[r²SCAN] SrC2O2N2 (space group R3c): F_vib including zero-point energy at 50 K = 120 meV atom⁻¹, F_vib including zero-point energy at 100 K = 118 meV atom⁻¹, F_vib including zero-point energy at 200 K = 109 meV atom⁻¹, F_vib including zero-point energy at 298 K = 95 meV atom⁻¹, F_vib including zero-point energy at 600 K = 25 meV atom⁻¹, F_vib including zero-point energy at 1000 K = -114 meV atom⁻¹
[r²SCAN] CsCa(CO3)F (space group P-62m): F_vib including zero-point energy at 50 K = 78 meV atom⁻¹, F_vib including zero-point energy at 100 K = 75 meV atom⁻¹, F_vib including zero-point energy at 200 K = 61 meV atom⁻¹, F_vib including zero-point energy at 298 K = 40 meV atom⁻¹, F_vib including zero-point energy at 600 K = -61 meV atom⁻¹, F_vib including zero-point energy at 1000 K = -247 meV atom⁻¹
[r²SCAN+U] rutile iron(II) fluoride (space group P4_2/mnm): F_vib including zero-point energy at 50 K = 48 meV atom⁻¹, F_vib including zero-point energy at 100 K = 46 meV atom⁻¹, F_vib including zero-point energy at 200 K = 34 meV atom⁻¹, F_vib including zero-point energy at 298 K = 13 meV atom⁻¹, F_vib including zero-point energy at 600 K = -92 meV atom⁻¹, F_vib including zero-point energy at 1000 K = -288 meV atom⁻¹
[r²SCAN+rVV10] cesium antimony iodide (space group P6_3/mmc): F_vib including zero-point energy at 50 K = 8 meV atom⁻¹, F_vib including zero-point energy at 100 K = -6 meV atom⁻¹, F_vib including zero-point energy at 200 K = -49 meV atom⁻¹, F_vib including zero-point energy at 298 K = -105 meV atom⁻¹, F_vib including zero-point energy at 600 K = -321 meV atom⁻¹, F_vib including zero-point energy at 1000 K = -667 meV atom⁻¹
[r²SCAN+rVV10] BiAgSrBa (space group F-43m): F_vib including zero-point energy at 50 K = 10 meV atom⁻¹, F_vib including zero-point energy at 100 K = -1 meV atom⁻¹, F_vib including zero-point energy at 200 K = -39 meV atom⁻¹, F_vib including zero-point energy at 298 K = -89 meV atom⁻¹, F_vib including zero-point energy at 600 K = -288 meV atom⁻¹, F_vib including zero-point energy at 1000 K = -613 meV atom⁻¹
[r²SCAN+U] CaMo2O4 (space group Fd-3m): F_vib including zero-point energy at 50 K = 63 meV atom⁻¹, F_vib including zero-point energy at 100 K = 62 meV atom⁻¹, F_vib including zero-point energy at 200 K = 53 meV atom⁻¹, F_vib including zero-point energy at 298 K = 37 meV atom⁻¹, F_vib including zero-point energy at 600 K = -49 meV atom⁻¹, F_vib including zero-point energy at 1000 K = -220 meV atom⁻¹
[r²SCAN] SrMg2Ga2N4 (space group Cm): F_vib including zero-point energy at 50 K = 67 meV atom⁻¹, F_vib including zero-point energy at 100 K = 66 meV atom⁻¹, F_vib including zero-point energy at 200 K = 57 meV atom⁻¹, F_vib including zero-point energy at 298 K = 42 meV atom⁻¹, F_vib including zero-point energy at 600 K = -43 meV atom⁻¹, F_vib including zero-point energy at 1000 K = -209 meV atom⁻¹
[r²SCAN] Ag2CaO4 (space group I4_1/a): F_vib including zero-point energy at 50 K = 62 meV atom⁻¹, F_vib including zero-point energy at 100 K = 60 meV atom⁻¹, F_vib including zero-point energy at 200 K = 50 meV atom⁻¹, F_vib including zero-point energy at 298 K = 33 meV atom⁻¹, F_vib including zero-point energy at 600 K = -57 meV atom⁻¹, F_vib including zero-point energy at 1000 K = -233 meV atom⁻¹
[r²SCAN] aluminum monoxycarbide (space group P-4m2): F_vib including zero-point energy at 50 K = 88 meV atom⁻¹, F_vib including zero-point energy at 100 K = 88 meV atom⁻¹, F_vib including zero-point energy at 200 K = 84 meV atom⁻¹, F_vib including zero-point energy at 298 K = 74 meV atom⁻¹, F_vib including zero-point energy at 600 K = 12 meV atom⁻¹, F_vib including zero-point energy at 1000 K = -122 meV atom⁻¹
[r²SCAN] KBe2(BO3)F2 (space group R-3c): F_vib including zero-point energy at 50 K = 98 meV atom⁻¹, F_vib including zero-point energy at 100 K = 96 meV atom⁻¹, F_vib including zero-point energy at 200 K = 88 meV atom⁻¹, F_vib including zero-point energy at 298 K = 73 meV atom⁻¹, F_vib including zero-point energy at 600 K = -1 meV atom⁻¹, F_vib including zero-point energy at 1000 K = -149 meV atom⁻¹
[r²SCAN] CsH2PO2 (space group Pnma): F_vib including zero-point energy at 50 K = 123 meV atom⁻¹, F_vib including zero-point energy at 100 K = 118 meV atom⁻¹, F_vib including zero-point energy at 200 K = 101 meV atom⁻¹, F_vib including zero-point energy at 298 K = 77 meV atom⁻¹, F_vib including zero-point energy at 600 K = -26 meV atom⁻¹, F_vib including zero-point energy at 1000 K = -207 meV atom⁻¹
[r²SCAN] Ba2(NO3)(OH)3 (space group P-62m): F_vib including zero-point energy at 50 K = 124 meV atom⁻¹, F_vib including zero-point energy at 100 K = 121 meV atom⁻¹, F_vib including zero-point energy at 200 K = 108 meV atom⁻¹, F_vib including zero-point energy at 298 K = 87 meV atom⁻¹, F_vib including zero-point energy at 600 K = -8 meV atom⁻¹, F_vib including zero-point energy at 1000 K = -183 meV atom⁻¹
[r²SCAN] calcium tartrate (space group C222_1): F_vib including zero-point energy at 50 K = 171 meV atom⁻¹, F_vib including zero-point energy at 100 K = 170 meV atom⁻¹, F_vib including zero-point energy at 200 K = 165 meV atom⁻¹, F_vib including zero-point energy at 298 K = 155 meV atom⁻¹, F_vib including zero-point energy at 600 K = 102 meV atom⁻¹, F_vib including zero-point energy at 1000 K = -9 meV atom⁻¹
[r²SCAN+rVV10] 2H-lead iodide: F_vib including zero-point energy at 50 K = 9 meV atom⁻¹, F_vib including zero-point energy at 100 K = -4 meV atom⁻¹, F_vib including zero-point energy at 200 K = -45 meV atom⁻¹, F_vib including zero-point energy at 298 K = -98 meV atom⁻¹, F_vib including zero-point energy at 600 K = -307 meV atom⁻¹, F_vib including zero-point energy at 1000 K = -644 meV atom⁻¹
[r²SCAN] LaCu3S3 (space group P-31m): F_vib including zero-point energy at 50 K = 30 meV atom⁻¹, F_vib including zero-point energy at 100 K = 26 meV atom⁻¹, F_vib including zero-point energy at 200 K = 6 meV atom⁻¹, F_vib including zero-point energy at 298 K = -26 meV atom⁻¹, F_vib including zero-point energy at 600 K = -164 meV atom⁻¹, F_vib including zero-point energy at 1000 K = -407 meV atom⁻¹
[r²SCAN+rVV10] αII-vanadyl phosphate: F_vib including zero-point energy at 50 K = 94 meV atom⁻¹, F_vib including zero-point energy at 100 K = 93 meV atom⁻¹, F_vib including zero-point energy at 200 K = 86 meV atom⁻¹, F_vib including zero-point energy at 298 K = 74 meV atom⁻¹, F_vib including zero-point energy at 600 K = 5 meV atom⁻¹, F_vib including zero-point energy at 1000 K = -138 meV atom⁻¹
[r²SCAN+rVV10] gallium(II) sulfide (space group R-3m): F_vib including zero-point energy at 50 K = 41 meV atom⁻¹, F_vib including zero-point energy at 100 K = 38 meV atom⁻¹, F_vib including zero-point energy at 200 K = 23 meV atom⁻¹, F_vib including zero-point energy at 298 K = -2 meV atom⁻¹, F_vib including zero-point energy at 600 K = -119 meV atom⁻¹, F_vib including zero-point energy at 1000 K = -334 meV atom⁻¹
[r²SCAN] Ag5PS4Cl2 (space group Amm2): F_vib including zero-point energy at 50 K = 29 meV atom⁻¹, F_vib including zero-point energy at 100 K = 22 meV atom⁻¹, F_vib including zero-point energy at 200 K = -5 meV atom⁻¹, F_vib including zero-point energy at 298 K = -42 meV atom⁻¹, F_vib including zero-point energy at 600 K = -199 meV atom⁻¹, F_vib including zero-point energy at 1000 K = -465 meV atom⁻¹
[r²SCAN+rVV10] PbHfS3 (space group Pnma): F_vib including zero-point energy at 50 K = 32 meV atom⁻¹, F_vib including zero-point energy at 100 K = 27 meV atom⁻¹, F_vib including zero-point energy at 200 K = 6 meV atom⁻¹, F_vib including zero-point energy at 298 K = -26 meV atom⁻¹, F_vib including zero-point energy at 600 K = -165 meV atom⁻¹, F_vib including zero-point energy at 1000 K = -409 meV atom⁻¹
[r²SCAN] HfRbF5 (space group Cmce): F_vib including zero-point energy at 50 K = 47 meV atom⁻¹, F_vib including zero-point energy at 100 K = 43 meV atom⁻¹, F_vib including zero-point energy at 200 K = 28 meV atom⁻¹, F_vib including zero-point energy at 298 K = 3 meV atom⁻¹, F_vib including zero-point energy at 600 K = -111 meV atom⁻¹, F_vib including zero-point energy at 1000 K = -321 meV atom⁻¹
[r²SCAN] NbEuNaKO5 (space group P4/nmm): F_vib including zero-point energy at 50 K = 57 meV atom⁻¹, F_vib including zero-point energy at 100 K = 55 meV atom⁻¹, F_vib including zero-point energy at 200 K = 42 meV atom⁻¹, F_vib including zero-point energy at 298 K = 22 meV atom⁻¹, F_vib including zero-point energy at 600 K = -79 meV atom⁻¹, F_vib including zero-point energy at 1000 K = -268 meV atom⁻¹
[r²SCAN] KSb4F13 (space group I-4): F_vib including zero-point energy at 50 K = 43 meV atom⁻¹, F_vib including zero-point energy at 100 K = 38 meV atom⁻¹, F_vib including zero-point energy at 200 K = 20 meV atom⁻¹, F_vib including zero-point energy at 298 K = -7 meV atom⁻¹, F_vib including zero-point energy at 600 K = -131 meV atom⁻¹, F_vib including zero-point energy at 1000 K = -354 meV atom⁻¹
[r²SCAN] Sr4Zn6F19 (space group I23): F_vib including zero-point energy at 50 K = 39 meV atom⁻¹, F_vib including zero-point energy at 100 K = 37 meV atom⁻¹, F_vib including zero-point energy at 200 K = 22 meV atom⁻¹, F_vib including zero-point energy at 298 K = -3 meV atom⁻¹, F_vib including zero-point energy at 600 K = -120 meV atom⁻¹, F_vib including zero-point energy at 1000 K = -335 meV atom⁻¹
[r²SCAN+U] CuNi2IrO6 (space group R3): F_vib including zero-point energy at 50 K = 66 meV atom⁻¹, F_vib including zero-point energy at 100 K = 65 meV atom⁻¹, F_vib including zero-point energy at 200 K = 57 meV atom⁻¹, F_vib including zero-point energy at 298 K = 42 meV atom⁻¹, F_vib including zero-point energy at 600 K = -40 meV atom⁻¹, F_vib including zero-point energy at 1000 K = -205 meV atom⁻¹